{"compound": "V₂MoTe₆", "space_group": "C2/m, #12", "system": "uniaxial ε_[010] = -2.25%, ε⊥ = 0", "method": "r2SCAN+D3(BJ)", "remark": "without LO-TO splitting", "highest zone-center phonon [cm-1]": 328}
{"compound": "TaNb₂Mo₅", "space_group": "I4/mmm, #139", "system": "-1.5% (001) biaxial strain", "method": "r²SCAN", "remark": "without LO-TO splitting", "highest zone-center phonon [cm-1]": 265}
{"compound": "CsO₃", "space_group": "P2₁, #4", "method": "GGA-PBEsol", "remark": "doubtful: it relaxed to a cell whose proportions differ from the given one's by over 8%; without LO-TO splitting", "highest zone-center phonon [cm-1]": 1063}
{"compound": "MgSnF6", "space_group": "Fm-3m", "method": "PET-MAD-S 1.6 (machine-learned potential)", "remark": "without LO-TO splitting", "highest zone-center phonon [cm-1]": 663}
{"compound": "InSbSSe₂", "space_group": "P3m1, #156", "system": "[112̄0]–[11̄00] shear strain: +1.5%", "method": "r2SCAN+D3(BJ)", "remark": "without LO-TO splitting", "highest zone-center phonon [cm-1]": 233}
{"compound": "Cs₂TlIrCl₆", "space_group": "Fm3̄m, #225", "method": "vdW-DF3-opt2", "remark": "without LO-TO splitting", "highest zone-center phonon [cm-1]": 328}
{"compound": "La₂BCl", "space_group": "R3̄m, #166", "method": "HSE", "remark": "without LO-TO splitting", "highest zone-center phonon [cm-1]": 416}
{"compound": "CsNa₂ScP₂O₈", "space_group": "P3̄m1, #164", "method": "GGA-PBEsol", "remark": "without LO-TO splitting", "highest zone-center phonon [cm-1]": 1154}
{"compound": "Cd₄STe₃", "space_group": "Pmm2, #25", "method": "Stillinger-Weber (force field)", "remark": "without LO-TO splitting", "highest zone-center phonon [cm-1]": 346}
{"compound": "Ge5Si3", "space_group": "R3m", "method": "MACE-MPA-0 (machine-learned potential)", "remark": "without LO-TO splitting", "highest zone-center phonon [cm-1]": 339}
{"compound": "NaAgS", "space_group": "Cmme", "method": "r²SCAN", "remark": "without LO-TO splitting", "highest zone-center phonon [cm-1]": 321}
{"compound": "MoCo", "space_group": "P4/mmm", "system": "on the lattice of MoIr", "method": "HSE12s", "remark": "without LO-TO splitting", "highest zone-center phonon [cm-1]": 241}